With r²SCAN+rVV10, we obtain for MgCp2 adsorbed on a free monolayer of MoS2, with one top S in 16 missing (associative (non-dissociative) adsorption at 0.72 nm⁻²) a minimum nonbonded H(ads)···Mo(surf) distance of 3.34 Å and a largest change in Mg-C bond length on adsorption of 0.012 Å.